Calculated properties

crystal	case	method	remark	net Ru growth per cycle (200 °C) [atoms/nm²]
AB-type thermal ALD of Ru on Ru(101̄1) (A = Ru(1,3-butadiene)(PhEt), B = O₂)	doses: 10 Pa for 2 s then 100 Pa for 10 s, with 5 s purges, PhEt: ethylbenzene	a mean-field microkinetic model on r2SCAN+rVV10//rev-vdW-DF2 (worse than guessing on published processes)	this model missed its lab check; the precursor already loosens a ligand as it lands; the model has no sink for the precursor's carbon, so any that stays limits growth; saturation is unsure, as dense layers rebuild the surface; self-limited growth, with solid RuO2 favoured	0.98